compound & case & theory & remark & ⁷¹Ga NMR quadrupolar coupling parameter C_Q [MHz] \\
\hline
InGaZnO$_4$ quenched into the amorphous state at 270 K ps⁻¹ & Ga atom (bonded to 4 O at 1.80 to 1.92 Å), non-defective cell, melt-quench realization 5 & HSE06 on r2SCAN geometries & such values missed their lab check; a learned potential made the glass; the sign means little, as η is near 1 & -16.4 \\